## ordered K0.5Na0.5HgBr3 in R-3
DFT-PBEsol results
lowest q = 0 optical phonon frequency ν_opt (minus sign if imaginary): 30.52 cm^-1

## Mg2MnGaN4 in Pmn21
PET-OMat-S (machine-learned potential) results
lowest q = 0 optical phonon frequency ν_opt (minus sign if imaginary): 114.9 cm^-1

## LaTaN2O in Pmc21
DFT-PBEsol results
lowest q = 0 optical phonon frequency ν_opt (minus sign if imaginary): 74.89 cm^-1

## ZnGaBi in F-43m
DFT-PBEsol results
lowest q = 0 optical phonon frequency ν_opt (minus sign if imaginary): 87.21 cm^-1

## TaMo6 in R-3m
PET-MAD-S 1.6 (machine-learned potential) results
lowest q = 0 optical phonon frequency ν_opt (minus sign if imaginary): 129.1 cm^-1

## Zr4SnC2Se in P-6m2
DFT-PBEsol results
lowest q = 0 optical phonon frequency ν_opt (minus sign if imaginary): 77.29 cm^-1

## CoMnS3 in P21/m
DFT (r2SCAN) results
remark: doubtful
lowest q = 0 optical phonon frequency ν_opt (minus sign if imaginary): 74.32 cm^-1

## CdInAsS in R3m
PET-MAD-S 1.6+D3(BJ) (machine-learned potential) results
lowest q = 0 optical phonon frequency ν_opt (minus sign if imaginary): 38.88 cm^-1

## ZrIrCoZn in F-43m
MACE-MPA-0 (machine-learned potential) results
lowest q = 0 optical phonon frequency ν_opt (minus sign if imaginary): 161.6 cm^-1

## BaMnP2Se8 in P-3
SevenNet-l3i5 (machine-learned potential) results
lowest q = 0 optical phonon frequency ν_opt (minus sign if imaginary): 22.49 cm^-1

## CaGe2As2 in R-3m
rVV10 results
lowest q = 0 optical phonon frequency ν_opt (minus sign if imaginary): 60.08 cm^-1

## Cs2N3Br in P4/mbm
DFT-PBEsol results
lowest q = 0 optical phonon frequency ν_opt (minus sign if imaginary): 40.06 cm^-1

## BaSr2Ca4 in P3m1
DFT-PBEsol results
lowest q = 0 optical phonon frequency ν_opt (minus sign if imaginary): 19.81 cm^-1

## Pd4CuAl3 in P4/mmm
PET-OMAD-S (machine-learned potential) results
lowest q = 0 optical phonon frequency ν_opt (minus sign if imaginary): 73.99 cm^-1

## HfZrAg in I4mm
DFT-PBEsol results
lowest q = 0 optical phonon frequency ν_opt (minus sign if imaginary): 111.8 cm^-1

## Rb2AgRhCl6 in Fm-3m
DFT-PBEsol results
lowest q = 0 optical phonon frequency ν_opt (minus sign if imaginary): -28.55 cm^-1

## Hf2VC3 in P-3m1
DFT-PBEsol results
lowest q = 0 optical phonon frequency ν_opt (minus sign if imaginary): 123.4 cm^-1

## Ba3CuIn in C2/m
DFT-PBEsol results
lowest q = 0 optical phonon frequency ν_opt (minus sign if imaginary): 27.09 cm^-1

## HfPdNiAl in P-6m2
PET-OMat-S (machine-learned potential) results
lowest q = 0 optical phonon frequency ν_opt (minus sign if imaginary): 91.92 cm^-1

## BaCdBiF in P4/nmm
DFT-PBEsol results
lowest q = 0 optical phonon frequency ν_opt (minus sign if imaginary): 16.16 cm^-1

## In5Sn6 in C2/m
DFT (r2SCAN) results
lowest q = 0 optical phonon frequency ν_opt (minus sign if imaginary): 26.85 cm^-1

## NiAgCu2Al6 in P3m1
EAM (force field) results
lowest q = 0 optical phonon frequency ν_opt (minus sign if imaginary): 35.83 cm^-1

## LiBa2CuP2 in P-6m2
SevenNet-l3i5 (machine-learned potential) results
lowest q = 0 optical phonon frequency ν_opt (minus sign if imaginary): 62.65 cm^-1

## NiAsS in Pca21
DFT-PBEsol results
lowest q = 0 optical phonon frequency ν_opt (minus sign if imaginary): 113.3 cm^-1